* Sr2CdGe2OS6 (#113): vdW-DF3-opt2 E_f -1.30 eV per atom
* C15 CaAl2 (Fd-3m): rVV10 E_f -0.34 eV per atom [expt.: formation enthalpy = -100 kJ/mol]
* BSb (#216): HSE06, corrected for spin-orbit coupling E_f 0.30 eV per atom
* rock salt YN: PET-MAD (a learned potential that was trained on r2SCAN), at its own relaxed structure and not DFT's E_f -1.98 eV per atom [expt.: formation enthalpy = -71.5 kcal/mol (fcc, 298 K)]